DFT results

crystal, symmetry, system, functional, result
ScMn2Ga4, I4/mmm, "(101) surface, 4.0 Å film", GGA-PBEsol, electronic density of states near the Fermi level (within about 0.2 eV) 1.138 states/eV per atom; spin polarization P close to the Fermi level -27.40 %; highest spin moment of any atom 3.335 μB
AgNiZn4, -, "(100)-oriented film, about 13 Å thick ({001} on the underlying tetragonal axes), with Cd for the outermost Zn", DFT-LDA, electronic density of states near the Fermi level (within about 0.2 eV) 0.388 states/eV per atom